crystal, case, functional, remark, "closest sodium–oxygen distance, charge state +1 [Å]", "closest sodium–oxygen distance, charge state 0 [Å]"
rhombohedral BaTiO₃, interstitial Na, HSE06, this charge state isn't settled, 2.06, 2.08